Calculated properties

formula, system, functional, remark, Hf 4f7/2 core-electron binding energy (CEBE) from the adsorbate-free substrate's vacuum level on a scale anchored to one measured line [eV]
"hydroxylated monoclinic HfO2(-111) surface (2.3 terminal OH/nm², 2.3 bridging OH/nm²)", "Hf atom (in C6H18HfN3; bonded to 3 N, and to 2 O of the surface) of reacted Hf(NMe2)4 (split into C6H18HfN3 (on Hf and O) and C2H7N (with H from the slab, with no bond to the surface)), at a coverage of 0.76/nm²", PBEsol ΔSCF on r2SCAN+rVV10 geometries, "its lab check passed, but had no case like this; its calibration, in a metal, may not carry over; other products may be lower; less sure for a transition metal in a compound", 20.28
OH-terminated α-cristobalite SiO2(101) bearing 4.9 single Si–OH groups per square nanometer, "Hf atom (in C6H20GeHfN3O3; bonded to 3 N and O, and to O of the surface) of the adsorbed product of the step Ge-O-H* + Hf(NMe2)4 → Ge-O-Hf(NMe2)3* + HNMe2 (earlier: GeCl4 binds at O-H and loses Cl as HCl, then H2O replaces the grafted group's Cl with OH, releasing HCl (three times)), at a coverage of 0.61/nm²", HSE06 ΔSCF on r2SCAN+rVV10 geometries, "its lab check passed, but had no case like this; its calibration, in a metal, may not carry over; the product may have lower forms; less sure for a transition metal in a compound", 20.82